Q: What does r2SCAN+rVV10 give for wurtzite AlN doped with 4.17% Y on the cation sites (zero external stress, random alloy modelled by one Al₄₆Y₂N₄₈ SQS, no domain walls)?
A: The frozen-ion piezoelectric constant e33 is -0.45 C/m², the e33^int is 2.04 C/m² and the clamped-ion elastic stiffness constant c33 is 455 GPa.

Q: What does RPBE//r2SCAN+rVV10 give for the removal of one surface atom as CH4(g) on H-adsorbed diamond(100) (θ = 23.7 H/nm², clean starting surface: 2×1, symmetric dimers) (1.01 nm^2 surface supercell) (remark: not checked against measurements; a rebuilt layer, which a real surface needn't reach; an upper bound; r2SCAN+rVV10's magnetism here may be an artefact)?
A: The energy cost of removal at the easiest site found, with any ligands abstracted from the surface is 2.24 eV.

Task: estimate the r2SCAN+rVV10 on rescaled rev-vdW-DF2 geometries result for substitutional Ti at a site 4.6 Å below the W(100) surface (remark: the same calculation in rev-vdW-DF2 missed its lab check on pure metals).
Answer: substitution energy of Ti for W relative to bulk Ti and bulk W -0.45 eV

Task: estimate the r2SCAN-D4//ωB97X-D3(BJ) result for gaseous AsMe2(SMe) (name: (methanethiolato)dimethylarsine) (remark: not checked against measurements).
Answer: first vertical ionization energy 8.19 eV and ionization energy (adiabatic) 7.73 eV

Task: estimate the r2SCAN + Boltzmann transport with a constant mean free path result for rhombohedral SrNi₁₂B₆ (R3̄m, no. 166) (r²SCAN geometry) (remark: not checked against measurements).
Answer: Δρ⊥/ρ0 (orbital, averaged over three axes, Bλ = 100 T·nm) 2.4 %, Δρ⊥/ρ0 (orbital, averaged over three axes, Bλ = 1000 T·nm) 47 %, longitudinal orbital magnetoresistance Δρ/ρ at Bℓ = 100 T nm, averaged over three axes 1.1 % and longitudinal orbital magnetoresistance Δρ/ρ at Bℓ = 1000 T nm, averaged over three axes 22 %

Task: estimate the r2SCAN-D4//ωB97X-D3(BJ) result for the gas-phase dissociation SnMe3(GeH3) → SnMe2(GeH3) + CH3 (remark: not checked against measurements).
Answer: 0 K bond dissociation energy 2.62 eV

Task: estimate the r2SCAN with semicore states result for an O atom (bonded to 3 Ga at 1.86 to 1.97 Å) in amorphous InGaZnO_x (In/Ga/Zn molar ratio 2/1/1) (pristine structure from quench run 2) (remark: such values missed their lab check; a learned potential made the glass).
Answer: NQCC C_Q for ¹⁷O 4.91 MHz

Experiment gives Ru2B3 (P63/mmc) a = 2.905, c = 12.81 Å (hexagonal).
Task: estimate the r2SCAN meta-GGA result for hexagonal Ru₂B₃ (P6₃/mmc, no. 194).
Answer: unit-cell parameter a 2.909 Å and lattice parameter c 12.762 Å